According to HSE06 ΔSCF on r²SCAN+rVV10 geometries, a surface Zr atom (bonded to 6 O, and to Cl of the adsorbate; 1.5 Å below the adsorbate-free surface's top heavy atom) beside intact adsorbed AlMe2Cl on hydroxylated monoclinic ZrO2(-111), with 4.5 bridging OH per nm² (coverage 0.75 per nm²) (remark: its lab check passed, but had no case like this; partly dissociated, with a bond stretched by over 18%; a bond of the surface opens; less sure for a transition metal in a compound) has a Zr 3d5/2 binding energy shift relative to the substrate peak of 0.14 eV.